{"formula": "bare Ru(0001)", "case": "reaction HfCp(NMe2)3 → C11H22HfN3* + H* (by C-H scission; HfCp(NMe2)3 = (cyclopentadienyl)tris(dimethylamido)hafnium) at a full inhibitor layer of isopropanol (bound by iPrOH → C3H7O* + ½ H2; 3.8 per nm²), 1.57 nm² cell, gas at 10 Pa", "xc": "transition-state theory on rev-vdW-DF2//r2SCAN+rVV10", "remark": "not checked against measurements; assumes that the H is carried off; the inhibitors move aside, over an unknown barrier; with estimated vibrations", "log10 of the net rate per site in s⁻¹ at 150 °C, for this reaction in the absence of competing ones": -15.2, "log10 of the net rate per site in s⁻¹ at 250 °C, for this reaction in the absence of competing ones": -13.6, "log10 of the net rate per site in s⁻¹ at 350 °C, for this reaction in the absence of competing ones": -12.5}
{"formula": "non-crystalline Si3N4 with 4.3 surface NH2 and 4.3 surface NH per square nanometer", "case": "reaction C5HF6O2* + H2 → Hhfac + H* at a full inhibitor layer of hexafluoroacetylacetone (enol) (bound by Hhfac + NH2* → C5HO2F6* + NH3; 1.7 per nm²), 1.16 nm² supercell, gas pressure 10 Pa", "xc": "transition-state theory on ωB97M-V//r2SCAN+rVV10", "remark": "r2SCAN+rVV10 missed its lab check on layers' densities and losses; its edge-sharing tetrahedra may be unusually reactive; one patch of a glass that a learned potential made; the slab has a lower form", "log10 of the net rate per site in s⁻¹ at 150 °C, for this reaction in the absence of competing ones": -25.4, "log10 of the net rate per site in s⁻¹ at 250 °C, for this reaction in the absence of competing ones": -20.2, "log10 of the net rate per site in s⁻¹ at 350 °C, for this reaction in the absence of competing ones": -16.7, "log10 of the net rate per site in s⁻¹ at 450 °C, for this reaction in the absence of competing ones": -14.1}
{"formula": "clean TiN (100) facet", "case": "reaction SiMe3(NMe2) → C5H14NSi* + H* (by C-H scission, with the H going to the surface's N; SiMe3(NMe2) = (dimethylamino)trimethylsilane), 1.16 nm² supercell, gas pressure 10 Pa", "xc": "transition-state theory on rev-vdW-DF2//r2SCAN+rVV10", "remark": "this method missed its lab check on sticking probabilities; the product can fall back, so it assumes a further step that takes 1 s; with estimated vibrations", "log10 of the net rate per site in s⁻¹ at 150 °C, for this reaction in the absence of competing ones": -16.3, "log10 of the net rate per site in s⁻¹ at 250 °C, for this reaction in the absence of competing ones": -16.3, "log10 of the net rate per site in s⁻¹ at 350 °C, for this reaction in the absence of competing ones": -16.3, "log10 of the net rate per site in s⁻¹ at 450 °C, for this reaction in the absence of competing ones": -16.2}
{"formula": "OH-terminated amorphous Al2O3 (7.2 OH nm⁻²)", "case": "reaction C4H4N* + H2 → pyrrole + H* at a full inhibitor layer of pyrrole (bound by pyrrole + OH* → C4H4N* + H2O; 2.7 per nm²), 1.11 nm² supercell, gas pressure 10 Pa", "xc": "transition-state theory on HSE06-D3(BJ)//r2SCAN+rVV10", "remark": "r2SCAN+rVV10 missed its lab check on layers' densities and losses; a higher saddle may lie on the way; one patch of a glass that a learned potential made; the slab has a lower form", "log10 of the net rate per site in s⁻¹ at 150 °C, for this reaction in the absence of competing ones": -17.0, "log10 of the net rate per site in s⁻¹ at 250 °C, for this reaction in the absence of competing ones": -13.3, "log10 of the net rate per site in s⁻¹ at 350 °C, for this reaction in the absence of competing ones": -10.8, "log10 of the net rate per site in s⁻¹ at 450 °C, for this reaction in the absence of competing ones": -9.0}
{"formula": "bare W(110)", "case": "reaction [CH2O]* + HfI4 → I* + [CH2O]HfI3* at a full inhibitor layer of trimethoxy(propyl)silane (bound by Si(nPr)(OMe)3 → SiC5H13O2* + CH2O* + ½ H2; 2.0 per nm²), 1.48 nm² cell, gas at 10 Pa", "xc": "transition-state theory on r2SCAN+rVV10", "remark": "not checked against measurements; from a constrained structure, not a true saddle; the product can fall back, so it assumes a further step that takes 1 s; the true top may be higher; with estimated vibrations", "log10 of the net rate per site in s⁻¹ at 150 °C, for this reaction in the absence of competing ones": -4.9, "log10 of the net rate per site in s⁻¹ at 250 °C, for this reaction in the absence of competing ones": -4.4, "log10 of the net rate per site in s⁻¹ at 350 °C, for this reaction in the absence of competing ones": -5.3}
{"formula": "clean (111) surface of copper", "case": "reaction [C2H5S]* + Ru(tmm)(CO)3 → [C2H5S]Ru(tmm)(CO)2* + CO (Ru(tmm)(CO)3 = tricarbonyl(trimethylenemethane)ruthenium) at a full inhibitor layer of ethanethiol (bound by EtSH → C2H5S* + ½ H2; 6.1 per nm²), 1.48 nm² supercell, gas pressure 10 Pa", "xc": "transition-state theory on rev-vdW-DF2//r2SCAN+rVV10", "remark": "not checked against measurements; an upper limit; from a constrained structure, not a true saddle; other bonds change too; the final products' energy is unknown; the true top may be higher; with estimated vibrations", "log10 of the net rate per site in s⁻¹ at 150 °C, for this reaction in the absence of competing ones": -27.4, "log10 of the net rate per site in s⁻¹ at 250 °C, for this reaction in the absence of competing ones": -22.2, "log10 of the net rate per site in s⁻¹ at 350 °C, for this reaction in the absence of competing ones": -18.6}
{"formula": "bare amorphous HfO2", "case": "reaction HfCl4 → HfCl3* + Cl* at a full inhibitor layer of (dimethylamino)trimethylsilane (bound by SiMe3(NMe2) → SiC3H9* + C2H6N*; 0.8 per nm²), 1.19 nm² cell, gas at 10 Pa", "xc": "transition-state theory on rev-vdW-DF2//r2SCAN+rVV10", "remark": "not checked against measurements; from a constrained structure, not a true saddle; one patch of a glass that a learned potential made; the product can fall back, so it assumes a further step that takes 1 s; with estimated vibrations", "log10 of the net rate per site in s⁻¹ at 150 °C, for this reaction in the absence of competing ones": 2.6, "log10 of the net rate per site in s⁻¹ at 250 °C, for this reaction in the absence of competing ones": 2.1, "log10 of the net rate per site in s⁻¹ at 350 °C, for this reaction in the absence of competing ones": 1.8}
{"formula": "OH-terminated amorphous SiO2 (4.1 OH nm⁻²)", "case": "reaction BuCCH → C6H10(HO)* (in which the surface's Si-O bond parts, with what it took from the surface in brackets; BuCCH = 1-hexyne), 1.45 nm² supercell, gas pressure 10 Pa", "xc": "transition-state theory on optB88-vdW//r2SCAN+rVV10", "remark": "r2SCAN+rVV10 missed its lab check on sticking probabilities; one patch of a glass that a learned potential made; the slab has a lower form; with estimated vibrations", "log10 of the net rate per site in s⁻¹ at 150 °C, for this reaction in the absence of competing ones": -15.8, "log10 of the net rate per site in s⁻¹ at 250 °C, for this reaction in the absence of competing ones": -13.0, "log10 of the net rate per site in s⁻¹ at 350 °C, for this reaction in the absence of competing ones": -11.2, "log10 of the net rate per site in s⁻¹ at 450 °C, for this reaction in the absence of competing ones": -9.9}
{"formula": "clean (110) surface of molybdenum", "case": "reaction HBpin → B(pin)* + H* (HBpin = pinacolborane), 1.12 nm² supercell, gas pressure 10 Pa", "xc": "transition-state theory on r2SCAN+rVV10", "remark": "this method missed its lab check on sticking probabilities; assumes that the H is carried off", "log10 of the net rate per site in s⁻¹ at 150 °C, for this reaction in the absence of competing ones": 4.4, "log10 of the net rate per site in s⁻¹ at 250 °C, for this reaction in the absence of competing ones": 4.3, "log10 of the net rate per site in s⁻¹ at 350 °C, for this reaction in the absence of competing ones": 4.3, "log10 of the net rate per site in s⁻¹ at 450 °C, for this reaction in the absence of competing ones": 4.2}
{"formula": "H/Si(110) (1 H on each first-layer Si)", "case": "reaction Si-H* + SiCl4 → Si-SiCl3* + HCl, 1.25 nm² supercell, gas pressure 10 Pa", "xc": "transition-state theory on r2SCAN+rVV10", "remark": "this method missed its lab check on sticking probabilities; with estimated vibrations", "log10 of the net rate per site in s⁻¹ at 150 °C, for this reaction in the absence of competing ones": -30.4, "log10 of the net rate per site in s⁻¹ at 250 °C, for this reaction in the absence of competing ones": -24.5, "log10 of the net rate per site in s⁻¹ at 350 °C, for this reaction in the absence of competing ones": -20.5, "log10 of the net rate per site in s⁻¹ at 450 °C, for this reaction in the absence of competing ones": -17.6}
{"formula": "Cu2O(100) with 5.6 bridging OH per nm² (a model of copper's native oxide)", "case": "reaction O-H* + HfCl4 → O-HfCl3* + HCl at a full inhibitor layer of aniline (bound by aniline + OH* → C6H6N* + H2O; 4.2 per nm²), less one molecule per cell,, 1.43 nm² cell, gas at 10 Pa", "xc": "transition-state theory on HSE06-D3(BJ)//r2SCAN+rVV10", "remark": "not checked against measurements; with estimated vibrations", "log10 of the net rate per site in s⁻¹ at 150 °C, for this reaction in the absence of competing ones": 3.3, "log10 of the net rate per site in s⁻¹ at 250 °C, for this reaction in the absence of competing ones": 4.1, "log10 of the net rate per site in s⁻¹ at 350 °C, for this reaction in the absence of competing ones": 4.0}